Computed values

## EuYON (space group P4/nmm)
r2SCAN results
heat of formation: -2.48 eV per atom

## LiTiAu₂Sn₂ (space group P4̄m2), spin polarization neglected
r2SCAN results
heat of formation: -0.42 eV per atom

## CsPbBi (space group Imm2)
r2SCAN results
heat of formation: -0.42 eV per atom

## YMnAl (space group P6̄2m)
r2SCAN results
heat of formation: -0.33 eV per atom